A platinum vacancy in PtSr₈Si₂O₁₄ [C2, no. 5] was studied in HSE, where its transition level above valence band (0/-2) equals 1.51 eV, its transition level below conduction band (0/-2) equals 2.52 eV, its transition level above valence band (-2/-4) equals 2.04 eV and its transition level below conduction band (-2/-4) equals 1.99 eV.
F vacancy in Rb2PdF6 [Fm-3m] was studied in r2SCAN with HSE06 band edges, where its unpaired electrons (charge +1) equals 0.00, its unpaired electrons (charge 0) equals 1 and its unpaired electrons (charge -1) equals 0.00.
A (101) slab of protactinium chloride (PaCl₄) [I4₁/amd, no. 141] (Cl termination above Cl and 2 Cl) was studied in r2SCAN+rVV10, where its outer atoms move out from slab middle (Cl) equals 0.39 Å.
An oxygen vacancy in Rb₂OHBr [P2₁/m, no. 11] was studied in HSE (remark: further charges may be stable), where its transition level above valence band (+2/0) equals 1.76 eV and its transition level below conduction band (+2/0) equals 3.29 eV.
Within r2SCAN+rVV10, a (100) slab of ordered GeTe₀.₈S₀.₂ [Imm2, no. 44] (Ge₅Te₄S termination above Ge₅Te₄S) is found to have a work function of 4.63 eV.
VSbO₂F₆ [P1̄, no. 2] was studied in r2SCAN+rVV10, where its nearest neighbours (V–O) equals 1.67 Å, its nearest neighbours (V–F) equals 1.71 Å and its nearest neighbours (Sb–F) equals 1.86 Å.
The (10-10) surface of Be [P63/mmc] (ending in Be over Be) was studied in r²SCAN, where its tensile surface stress averaged over directions equals 0.1 N/m.
The (011) surface of PbTi2O5 [Pmmn] (ending in O over Pb, from the bulk band edges) was studied in r²SCAN, where its electron affinity equals 3.21 eV.
The gallium self-interstitial in β-Ga₂O₃ was studied in HSE, where its transition level above valence band (+3/+1) equals 3.57 eV and its transition level below conduction band (+3/+1) equals 0.62 eV.
Within r²SCAN, a (001) slab of B33 PtHf [Cmcm, no. 63] (PtHf termination above PtHf) is found to have a work function of 4.12 eV.
Within r2SCAN with HSE06 band edges, the oxygen self-interstitial in titanium tin oxide (TiSn₇O₁₆) [Immm, no. 71] (optimal growth conditions for forming the defect) (remark: further charges may be stable) is found to have a formation energy with Fermi level at valence band top (charge 0) of 3.33 eV, a formation energy with Fermi level at valence band top (charge -1) of 6.68 eV and a formation energy with Fermi level at valence band top (charge -2) of 9.46 eV.
Within r²SCAN, a (101̄4) slab of ilmenite-type TiMgO₃ (O termination above 2 O) is found to have a surface energy of 1.16 J/m2.
Within r2SCAN+rVV10 with HSE06 band edges, iron incorporated on the zinc sublattice in ordered ZnTe₀.₂₅Se₀.₇₅ [P4̄3m, no. 215] is found to have a zero phonon line (electron capture at charge +1) of 1.55 eV, a relaxation energy (electron capture at charge +1) of 0.17 eV, a mean phonon energy (electron capture at charge +1) of 23 meV, a lower bound on the Huang Rhys factor (electron capture at charge +1) of 7.3, a classical barrier to nonradiative capture (electron capture at charge +1) of 2.80 eV and an emission peak if radiative (electron capture at charge +1) of 1.38 eV.
Within r²SCAN, a randomly mixed alloy of Ta₀.₂₂₂V₀.₇₇₈Si₂ [P6₂22, no. 180] is found to have a mean nearest neighbour distances (Ta–Si) of 2.64 Å and a mean nearest neighbour distances (V–Si) of 2.59 Å.
A (112̄0) slab of ordered ZnSe₀.₂₅S₀.₇₅ [R3m, no. 160] (Zn₄SeS₃ termination above Zn₄SeS₃) was studied in r²SCAN, where its outer atoms move out from slab middle (Se) equals 0.37 Å and its outer atoms move out from slab middle (S) equals 0.05 Å.
Within r²SCAN, a (100) slab of arsenopyrite FeAsS (S termination above Fe, from the bulk band edges) is found to have an ionization energy of 5.72 eV.
Within r2SCAN with HSE06 band edges, lanthanum incorporated on the calcium sublattice in double perovskite ScCa₂SbO₆ (optimal growth conditions for forming the defect) is found to have a formation energy with Fermi level in mid gap of -0.28 eV.
Within r²SCAN, a (011̄2) slab of cobalt zinc silicide (Co₄ZnSi₃) [R3, no. 146] (Zn termination above Si and, on the other side, CoSi termination above Co) is found to have a mean surface energy of 2.10 J/m² and a mean tensile surface stress averaged over directions of 2.4 N/m.
ZrTl₂I₅Cl [I4mm, no. 107] was studied in r2SCAN+rVV10, where its energy above hull equals 50 meV/atom, its cohesive energy equals 3.18 eV/atom, its density equals 5.64 g/cm³ and its formation energy with spin-orbit coupling equals -0.992 eV/atom.
The (001) surface of La3Y4S8 [C2/m] (ending in Y3S4 over S) was studied in r²SCAN, where its work function equals 2.73 eV.
Within r²SCAN, a defect pair of silicon incorporated on the gallium sublattice and a gallium vacancy in indium gallium zinc oxide (InGaZnO₄) [P2/m, no. 10] (modeled as an ordered alloy) (remark: Si_Ga–v_Ga can rearrange into a lower defect) is found to have a metastable transition level above valence band (0/-1) of 0.33 eV and a metastable transition level above valence band (-1/-2) of 0.77 eV.
Within r2SCAN+rVV10 with HSE06 band edges, Tm on In's site in InGa2As3 [Cc] (in the growth that favours it most) is found to have a formation energy with Fermi level in mid gap of 2.06 eV.
pyrite-type MnTe2 [Pa-3] was studied in r2SCAN+rVV10, where its states at Fermi level with spin-orbit coupling equals 0.04 per eV per atom.
Within PBE0, a defect pair of lanthanum incorporated on the zirconium sublattice and yttrium incorporated on the zirconium sublattice in ordered Hf₀.₅Zr₀.₅O₂ [Pc, no. 7] (modeled as an ordered alloy) is found to have a transition level above valence band (0/-2) of 1.45 eV.
Nickel hopping between interstitial positions in rhombohedral TaLiO₃ (q=0) was studied in HSE (remark: this method missed its lab check), where its migration barrier (within the (0 0 1) plane) equals 0.76 eV.
A (100) slab of tantalum nickel boride (TaNiB₂) [Pnma, no. 62] (a half layer of Ni termination above Ta) was studied in r²SCAN, where its work function equals 4.33 eV.
Within r2SCAN with HSE06 band edges, iodine incorporated on the selenium sublattice in platinum tin selenide (PtSnSe) [Pca2₁, no. 29] (optimal growth conditions for forming the defect) (remark: further charges may be stable) is found to have a formation energy with Fermi level in mid gap of 1.40 eV.
Within r2SCAN with HSE06 band edges, F on O's site in MgCd3O4 [P-43m] is found to have a transition level above valence band (+1/0) of 1.80 eV and a transition level below conduction band (+1/0) of 0.03 eV.
The (100) surface of Ti3Ge [I-4] (ending in Ti over Ge and Ti) was studied in r²SCAN, where its outer atoms move out from slab middle (Ti) equals -0.15 Å.
Within r2SCAN with HSE06 band edges, lithium incorporated on the magnesium sublattice in ordered Mg₀.₇₅Zn₀.₂₅O [Pmmm, no. 47] (1a position with (x, y, z) = (0, 0, 0)) (remark: further charges may be stable) is found to have a unpaired electrons (charge 0) of 1 and a unpaired electrons (charge -1) of 0.00.
Within r²SCAN, a (010) slab of rankinite (Ca₃Si₂O₇) (Ca termination above Ca, Ca and 3 O, from the bulk band edges) is found to have an electron affinity of 0.27 eV.
The (010) surface of BaFe2(P2O7)F2 [Pmmn] (ending in half a plane of Fe over O, from the bulk band edges) was studied in HSE, where its electron affinity equals 1.39 eV.